MgV2O6 (magnesium metavanadate) (P-31m, No. 162) by DFT (PBEsol) -> ΔH_f -2.44 eV per atom [observed: MgV2O6 (C2/m): formation enthalpy = -526.19 kcal/mol (298 K)]
Pt5LiAg2 (I4/mmm, No. 139) by DFT (PBEsol) -> ΔH_f -0.16 eV per atom
In6PSb5 (Pmmm, No. 47) by r2SCAN meta-GGA (remark: doubtful: it includes the strain energy of another functional's geometry) -> ΔH_f 0.17 eV per atom
Ni3Co4Pt3 (P3m1, No. 156) by HSE06 hybrid DFT (remark: doubtful: it includes the strain energy of another functional's geometry) -> ΔH_f -0.15 eV per atom
Nb2CrRh (P4/mmm, No. 123) by DFT (PBEsol) -> ΔH_f -0.18 eV per atom
C18H22N2O4 (P-1) by DFT-LDA (remark: doubtful: it includes the strain energy of another functional's geometry) -> ΔH_f -0.34 eV per atom
GaTaO4 (Imm2) by r2SCAN meta-GGA -> ΔH_f -2.62 eV per atom
Hg2Be3SSe4 (R3m) by HSE06 hybrid DFT -> ΔH_f -0.58 eV per atom
TaWO5 (C2/c) by HSE06 hybrid DFT (remark: doubtful: it includes the strain energy of another functional's geometry) -> ΔH_f -2.31 eV per atom
Nb2Sn (P63/mmc) by AM05 (remark: doubtful: it includes the strain energy of another functional's geometry) -> ΔH_f -0.08 eV per atom
Ta3WC4 (Pm-3m, No. 221) by TM -> ΔH_f -0.48 eV per atom
TiWRu3Al3 (Pmm2, No. 25) by PET-MAD-S 1.6 (machine-learned potential) -> ΔH_f -0.31 eV per atom
Pd2CuGa (P4/mmm, No. 123) by r2SCAN meta-GGA -> ΔH_f -0.48 eV per atom
ordered AuCd0.5Zn0.5 (P4/mmm, No. 123) by DFT (PBEsol) -> ΔH_f -0.21 eV per atom
Ca5Au4In (P4/mmm, No. 123) by LAK (remark: doubtful: it includes the strain energy of another functional's geometry) -> ΔH_f -0.76 eV per atom
K2NaBi (P6_3/mmc, No. 194) by r2SCAN meta-GGA -> ΔH_f -0.53 eV per atom
CdTlSbS (R3m, No. 160) by MACE-MPA-0 (machine-learned potential) -> ΔH_f -0.16 eV per atom
Ba2Ru3O8 (C2/m, No. 12) by DFT (PBEsol) -> ΔH_f -1.67 eV per atom
Pb5Sn2Se2Te5 (R3m, No. 160) by DFT (PBEsol) -> ΔH_f -0.39 eV per atom
V5AlC2 (Immm, No. 71) by r²SCAN+rVV10 (remark: doubtful: it includes the strain energy of another functional's geometry) -> ΔH_f -0.47 eV per atom
Ba2SrTa2O8 (R-3m, No. 166) by r2SCAN meta-GGA -> ΔH_f -3.24 eV per atom
Ca2NiAsO6 (I4/m) by PBE+U -> ΔH_f -2.23 eV per atom
PdAuIn3 (P2/m, No. 10) by r2SCAN meta-GGA -> ΔH_f -0.37 eV per atom
cubic perovskite lanthanum gallium oxide by r2SCAN meta-GGA -> ΔH_f -2.97 eV per atom